Calculated properties

RuCp2 adsorbed on hydroxylated α-Al2O3(1-102), with 4.1 terminal OH and 4.1 bridging OH per nm² (non-dissociative adsorption, θ = 0.82 nm⁻²) was studied in RPBE-D3//r2SCAN+rVV10 (remark: not checked against measurements), where its adsorption energy (negative if bound) equals -0.85 eV.
Within HSE06 on r2SCAN geometries, a Ga atom (neighbours O at 1.84, 1.86 and 1.96 Å; nearest metal Zn at 2.74 Å; 1.85 Å from the defect) with the most spin in its sphere at an O vacancy holding one H (charge 0; as H on metal; the missing O was bonded to 2 Ga and 1 Zn; nearest metals Zn at 1.6 Å, Ga at 1.9 Å, Ga at 2.7 Å, Zn at 2.8 Å and Zn at 3.6 Å) in low-density non-crystalline InGaZnO4 (mass density 5.24 g/cm³) (remark: not checked against measurements; a learned potential made the glass; this method's Ga and In couplings were 30 to 70% too small in two measured radicals; the isotropic part lacks core polarization; this form is never the stable one in HSE06) is found to have a ⁶⁹Ga Fermi-contact hyperfine constant of 2669 MHz, a principal ⁶⁹Ga hyperfine coupling constant of smallest magnitude of 2585 MHz, a ⁶⁹Ga hyperfine principal value (intermediate in magnitude) of 2587 MHz and a largest-magnitude principal value of the ⁶⁹Ga hyperfine tensor of 2835 MHz.
A Mo atom (bonded to 3 C, and to O and 3 Ru of the surface) of intact adsorbed Mo(C6H6)2 on Ru(0001), with a quarter layer of O in hcp hollows (2×2) (coverage 0.99 per nm²) was studied in r2SCAN+rVV10 (remark: partly dissociated, with a bond stretched by over 18%; at best metastable, as a reacted form is lower; a bond of the surface opens), where its smallest bond length d(Mo–C) equals 2.20 angstrom, its largest bond length d(Mo–C) equals 2.54 angstrom, its Mo(adsorbate)-O(surface) bond distance equals 1.96 angstrom, its min. Mo-Ru bond length (to surface) equals 2.26 angstrom, its largest Mo(adsorbate)–Ru(surface) bond distance equals 2.90 angstrom and its height z (z = 0 at the top heavy atom of the adsorbate-free surface) equals 0.8 angstrom.
Within HSE06-D3(BJ)//r2SCAN+rVV10 with a CCSD(T) cluster correction, the etch step (*NH)2(*O)SiF + HF(g) + NH3(g) → (*NH)2SiF2 + *OH + NH3(g) (HF breaking the Si-O back bond, with NH3 as the proton's relay; NH in place of two of the site's O neighbours) on single-silanol-terminated (101) surface of α-cristobalite SiO2 with a hydroxyl density of 4.9 nm⁻² (simulation box with 1.63 nm² in-plane area) (remark: not checked against measurements; a proton is already shared or passed in the adsorbed state) is found to have a total binding energy of the two coadsorbed reactants relative to the free molecules and surface (negative if bound) of -1.56 eV.
Ga-site Si at a perfect (undissociated) screw dislocation in GaP (F-43m, No. 216) (Burgers vector 1/2⟨110⟩, line along ⟨110⟩, core structure: glide set, reconstructed with a double period, one defect per 15.4 Å of line) was studied in r2SCAN meta-GGA (remark: not checked against measurements), where its ε(+1/0) − E_VBM,bulk at the core equals 0.80 eV and its ε(0/-1) − E_VBM,bulk at the core equals 1.05 eV.
Within GGA-PBEsol, an ordered alloy with N substituting for 1 of 8 P atoms in InP (F-43m, No. 216) (charge-neutral In8P7N cell with F-43m symmetry, under [111] uniaxial tensile stress, remaining stresses zero) (remark: past the peak, where the crystal may have given way) is found to have a σ_true (tension, ε = 11.9%) of 7.70 GPa.
Within r2SCAN+rVV10//rev-vdW-DF2, O-precovered Ir(111) (5.8 O per nm²) with adsorbed CHCHCHC (slab area 1.03 × 10⁻¹⁴ cm² per cell) (remark: the same calculation in rev-vdW-DF2 missed its lab check on clean surfaces) is found to have an E_f (vs. CH4(g), H2(g)) of 4.51 eV and a coverage-induced change in adsorption energy from the clean surface (positive if weaker) of 0.70 eV.
the first intermediate in the aqueous cleavage of the Si-Si bond of SiF-Si at a corner of a ten-atom cage cut from silicon and capped with H, as on a (111) face (a cluster model of silicon) by acid hydrolysis with H3O⁺ (3 further explicit waters, etchant at 1 mol/L, associative path; at this point: adduct) was studied in B3LYP-D4/C-PCM, where its Si–Si distance to the leaving group equals 2.450 angstrom, its new Si–O bond length equals 1.885 angstrom and its ∠(new ligand–central atom–leaving group) equals 85 °.
Within rev-vdW-DF2, a 2-atom Nb cluster on Si(100)-(2×1):H with one H on each dimer atom (lowest-energy configuration found, surface reaction allowed) (remark: the same calculation in r2SCAN+rVV10 missed its lab check; an atom lies within the surface; the lowest form lies wholly beneath the top layer; it reacts with the surface, and a lower structure may well be missing) is found to have an average adatom–adatom binding energy per atom of the cluster, isolated-adatom reference (positive = attractive) of 0.59 eV and a per-atom energy with the bulk metal as zero of 2.14 eV.
W on Hf's site near the interface of amorphous HfO2 on monolayer WSe2 (1.8 Å into the amorphous HfO2 from interface 1, at a site bonded to 5 O) was studied in HISS (remark: one site in one model; includes a wider rearrangement of the stack; the same calculation in HSE06 missed its lab check), where its U_eff (q = +1) equals 1.12 eV.
Within r2SCAN meta-GGA, a vacancy–H defect pair (V_{O}–H_{i}) in cubic Sc2O3 (charge state +1) (remark: such values missed their lab check; the H fills the vacancy) is found to have an initial-state chemical shift of the oxygen 1s binding energy for one atom 2.6 Å from the centre of the defect, referenced to the perfect lattice of 0.37 eV, an O 1s binding-energy shift from the defect-free crystal in the initial-state approximation (average of 3 atoms 2.7 Å from the defect center) of 0.36 eV, an initial-state chemical shift of the oxygen 1s binding energy for one atom 2.8 Å from the centre of the defect, referenced to the perfect lattice of 0.36 eV, an O 1s binding-energy shift from the defect-free crystal in the initial-state approximation (average of 4 atoms 3.2 Å from the defect center) of 0.26 eV, an O 1s binding-energy shift from the defect-free crystal in the initial-state approximation (average of 2 atoms 3.4 Å from the defect center) of 0.23 eV and an initial-state chemical shift of the oxygen 1s binding energy for one atom 4.0 Å from the centre of the defect, referenced to the perfect lattice of 0.34 eV.
Within HSE06 on r2SCAN geometries, an O atom (bonded to 1 In and 3 Zn; 3.00 Å from the defect) at an O vacancy (charge +2; the missing O was bonded to 4 Zn; nearest metals Zn at 2.0 Å, Zn at 2.4 Å, Zn at 2.8 Å, Zn at 2.8 Å and Zn at 3.1 Å) in amorphous In-Zn oxide (In:Zn = 1:2) (remark: such values missed their lab check; a learned potential made the glass; includes a lasting rearrangement of the glass) is found to have a ¹⁷O C_Q of 2.39 MHz.
Within GGA-PBEsol, an interstitial Pd atom (Pd_{i}) in baddeleyite (ZrO2) (in the lowest-energy configuration along its migration path) (remark: not checked against measurements) is found to have a relaxation volume for q = +2, EF at the VBM of 10.4 Å3 and a relaxation volume for q = +2, EF at the CBM of 12.3 Å3.
cubic BN (F-43m) with a 1.56% Cd fraction on the B sublattice (1.3×10²¹ cm⁻³) (periodic neutral impurities, r2SCAN lattice of the undoped host, spin-orbit coupling neglected) was studied in r2SCAN meta-GGA (remark: not checked against measurements; the valence band edge is ill-defined), where its theoretical ⟨E⟩ − Ev of the majority-spin impurity band in the bandgap equals 0.41 eV, its theoretical energy of the in-gap impurity band bottom in the majority-spin channel with respect to the valence band edge equals 0.31 eV, its theoretical in-gap impurity band (IB) upper edge for majority spin (VBM = 0) equals 0.52 eV, its fractional occupation of the majority-spin impurity band in the band gap equals 100 %, its degree of localisation on Cd of the majority-spin impurity band in the gap equals 18 % and its contribution from the neighbours of Cd to the impurity band in the band gap (majority spin) equals 40 %.
A Ga atom (neighbours O at 1.85, 1.90 and 1.92 Å; nearest metal Zn at 2.87 Å; 1.64 Å from the defect) with the most spin in its sphere at an O vacancy (charge +1; the missing O was bonded to 1 Ga and 2 Zn; nearest metals Ga at 1.6 Å, Zn at 1.9 Å, Zn at 2.1 Å, Ga at 2.9 Å and Zn at 3.4 Å) in amorphous GaZnO_x (Ga/Zn = 1/2) was studied in LAK on r2SCAN geometries (remark: not checked against measurements; a learned potential made the glass; the isotropic part lacks core polarization; this form is never the stable one in HSE06), where its ⁶⁹Ga Fermi-contact hyperfine constant equals 2591 MHz, its principal ⁶⁹Ga hyperfine coupling constant of smallest magnitude equals 2511 MHz, its ⁶⁹Ga hyperfine principal value (intermediate in magnitude) equals 2513 MHz and its largest-magnitude principal value of the ⁶⁹Ga hyperfine tensor equals 2750 MHz.
Os (P63/mmc) (in tension along [10-10], other stresses relaxed) was studied in r2SCAN meta-GGA (remark: past the first instability in r2SCAN), where its transverse strain ε_[-12-10] under an applied tensile strain of 15% equals -1.8 %, its transverse strain ε_[-12-10] under an applied tensile strain of 17.5% equals -1.9 % and its transverse strain ε_[-12-10] under an applied tensile strain of 20% equals -1.9 %.
Within RPBE//r2SCAN+rVV10, the etch step *TaCl + *Cl → TaCl2(g) (the Ta is an adatom, and takes Cl from the terrace) on Ta(110) with 0.8×10¹⁴ Cl/cm² on its terrace (periodic surface cell, 1.23 nm² in area) (remark: not checked against measurements; its electronic state is in doubt; the open-shell product is less sure) is found to have a net reaction energy after product desorption of 4.27 eV.
Within r2SCAN meta-GGA, an In atom (bonded to 6 O at 2.12 to 2.31 Å) in amorphous InZnO_x (In/Zn = 5/1) (defect-free, melt-quenched sample 4) (remark: such values missed their lab check, which had only other elements; a learned potential made the glass) is found to have an indium-115 quadrupolar coupling C_Q of 89 MHz and an asymmetry parameter of the nuclear quadrupole interaction of 0.37.
the post-reaction complex of the gas-phase protolysis Hf(N(CH3)2)4 + N2H4 → Hf(N(CH3)2)3(NH2NH) + HN(CH3)2 (multiplicity: singlet) was studied in PBE0-D3(BJ)//ωB97X-D3(BJ) (remark: not checked against measurements), where its enthalpy relative to the separated reactants at 298 K equals -79.8 kJ/mol.
Within DFT-LDA, tetragonal (P42/nmc) Hf0.5Zr0.5O2 with Sc on 9.38% of the cation sites and V on 9.38% of the cation sites (stress-free, one quasi-random Hf13Zr13Sc3V3O64 cell) (remark: the same calculation in r2SCAN+rVV10 missed its lab check) is found to have a mean static k value at fixed strain of 37.6, a minimum principal value of the static relative permittivity tensor at fixed strain of 21.9, an ε2^S (static, ε1^S ≤ ε2^S ≤ ε3^S, principal values) of 40.5 and a maximum principal static dielectric constant, strain-clamped of 50.3.
the reactant complex of the gas-phase ligand exchange Al(CH3CH(CH3)O)(CH3)2 + SiCl(CH3)3 → Al(CH3)2Cl + Si(CH3)3(OCH(CH3)2) (multiplicity: singlet) was studied in PBE0-D3(BJ)//ωB97X-D3(BJ) (remark: not checked against measurements), where its enthalpy relative to the separated reactants at 298 K equals -41.3 kJ/mol.
Within LAK on r2SCAN geometries, an O atom (neighbours Zn at 1.94 Å (which has 4 O), Zn at 2.08 Å (4 O), Zn at 2.09 Å (4 O), In at 2.18 Å (5 O); 2.6 Å from the defect) at interstitial H (charge -1; as H on metal; nearest metals Zn at 1.7 Å, Zn at 1.8 Å, Zn at 2.8 Å, Zn at 3.1 Å and In at 3.5 Å) in amorphous InZnO_x (In/Zn = 1/1) (remark: such values missed their lab check; a learned potential made the glass; usually not the lowest form at this charge) is found to have a ¹⁷O C_Q of 2.82 MHz and an asymmetry parameter of the nuclear quadrupole interaction of 0.89.
amorphous Cr3Si (melt-quenched, begun with parallel moments, atoms at rest, two spin channels in parallel) was studied in LDA + Kubo-Greenwood on PBEsol geometries (remark: the same calculation in PBEsol missed its lab check on glasses; spin mixing could raise it; from only one cell; a learned potential made the glass), where its resistivity at 0 K equals 140 μΩ·cm.
Within ωB97M-V/SMD//B3LYP-D4, aqueous Si-Ge scission with NH2O⁻ as the etching species (Si(GeH3)3-GeH3 cluster for SiGe) (3 additional explicit H₂O, etchant at 1 mol L⁻¹, associative reaction path) (remark: this method missed its lab check; no saddle was found, so a constrained structure stands in for it) is found to have a second-step (Si–Ge bond scission) transition-state electronic energy relative to the reactants at infinite separation of -17.9 kJ/mol.
Within r2SCAN+rVV10, an isolated Mg adatom on the bare TiC(100) surface is found to have a nearest-neighbor C distance at the saddle point of the minimum-barrier hop of 2.52 angstrom, a vertical distance above the clean surface's outermost atom at the saddle of the minimum-barrier hop of 2.14 angstrom, a Bader charge at the saddle point of the lowest-barrier hop of 0.88 e and a magnitude of the adatom's Hirshfeld magnetic moment (spin only) at the easiest hop's transition state of 0.66 μ_B.
Re on As's site in As2Se3 (C2/m) (on the 4i site with 6 Se neighbours at a mean 2.68 Å) was studied in r2SCAN+rVV10 (remark: this charge state isn't settled), where its shortest Re–Se separation, defect charge +4 equals 2.32 angstrom, its magnitude of the Re displacement from its lattice site for defect charge +4 equals 0.07 angstrom, its shortest Re–As separation, defect charge -2 equals 2.39 angstrom and its magnitude of the Re displacement from its lattice site for defect charge -2 equals 0.57 angstrom.
Within ωB97M-V//ωB97X-D3(BJ), an intermediate of the gas-phase ligand exchange NbI5 + Al(CH3)2Cl → NbClI4 + Al(CH3)2I (singlet, with both the old and the new bonds) (remark: not checked against measurements) is found to have an enthalpy relative to the separated reactants at 298 K of -80.5 kJ/mol.
Within PBE0-D3(BJ) on r2SCAN+rVV10 geometries, the reaction Si-O + HBr → Si-Br + H-O of one molecule with one Si-O bond in La2Si2O7 (amorphous) (scission of a representative 1.66 Å bond, with 4 O around the attacked silicon and 2 Si subtending 118° at the leaving oxygen) (remark: the same calculation in r2SCAN+rVV10 missed its lab check on reaction energies; a learned potential made the glass; other bonds change too; the search is unsure in glasses with a metal) is found to have a reaction energy ΔE referenced to the isolated molecule and the bare glass, negative if favorable of 0.86 eV.
N_O near the Al2O3/Al0.25Ga0.75N(0001) interface (interface 2, Al0.25Ga0.75N (000-1) (N face)/amorphous Al2O3, d = 1.7 Å into the Al2O3, site bonded to 3 Al atoms) was studied in HSE06 hybrid DFT (remark: one site in one model; this method missed its lab check), where its one third of the trace of the 14N hyperfine tensor A, atom with the most spin, charge state 0 equals 24.8 MHz.
InAlP2 (P-4m2) with Zn on 6.25% of the In sites (6.8×10²⁰ cm⁻³) (ordered alloy, periodic array of neutral dopants, at the undoped r2SCAN lattice, no spin-orbit coupling) was studied in TASK on r2SCAN geometries (remark: not checked against measurements), where its VBM energy of the doped crystal relative to the pristine VBM, after alignment at the host cores equals 0.081 eV, its retained spectral weight at the valence band maximum (VBM) equals 98 %, its Zn-projected weight of the valence-band edge equals 2.4 %, its energy shift of the bottom of the conduction band on doping, with the cores of the host atoms lined up equals 0.069 eV, its CBM spectral weight equals 100 % and its Zn contribution to the conduction band minimum equals 1.1 %.
Within ωB97M-V/SMD//B3LYP-D4 with 12 explicit outer waters, [In(C3H4N2)2(OH)(H2O)3]2+ (solvent: water) (octahedral, singlet, ligand bound by 2 ring N, protonated at ring N ×2; ligand, in any protonation state: pyrazole) is found to have a summed IAO partial charge of the outer waters of 0.46 e.
A Fe–Be defect pair (Fe_{Ga}–Be_{i}) in α-GaN (charge +1, spin 2, about Cs symmetry, nucleus: Fe with 4 N at 1.93 to 2.19 Å and 1 Be at 2.24 Å, part of the defect and with the most spin) was studied in PBEsol on HSE06 geometries, where its Voronoi atomic spin population ρ equals 3.345 electrons.